{"formula": "trigonal NaLi5P2(11-20) slab", "sg": "No. 156", "case": "d_slab = 6.5 Å", "xc": "HSE", "electron affinity χ [eV]": 2.2}
{"formula": "WMo", "sg": "Cmmm", "case": "(100) surface, 6.3 Å film", "xc": "EAM (force field)", "specific surface energy [J/m²]": 2.8}
{"formula": "dhcp Al", "case": "V_Al^{0} (site 2 of 2), 36-atom host supercell, chemical potentials taken from the elemental phases", "xc": "LAK", "remark": "doubtful: it includes the strain energy of another functional's geometry", "defect formation energy [eV]": 0.9}
{"formula": "cubic CuGaAl", "sg": "No. 216", "case": "V_Ga^{0}, 24-atom host supercell, chemical potentials taken from the elemental phases", "xc": "r²SCAN", "defect formation energy [eV]": 1.9}
{"formula": "alpha-SnO", "sg": "No. 129", "case": "Ga_Sn, -0.75% biaxial strain in the (001) plane, 1/16 doping", "xc": "r²SCAN", "density of states within about 0.4 eV of the Fermi energy [states/eV per atom]": 0.085}
{"formula": "monoclinic CaV2O6(010) slab", "sg": "No. 12", "case": "d_slab = 5.5 Å", "xc": "GGA-PBEsol", "ionisation energy [eV]": 7.4}
{"formula": "monoclinic InAl6(100) slab", "sg": "No. 12", "case": "d_slab = 4.7 Å", "xc": "PBE+D2", "work function [eV]": 4.1}
{"formula": "laurionite-type HPbOBr(100) slab", "case": "d_slab = 7.3 Å", "xc": "r²SCAN", "film thickness measured between the outermost atomic centers [Å]": 6.200, "separation of the closest pair of atoms [Å]": 0.968}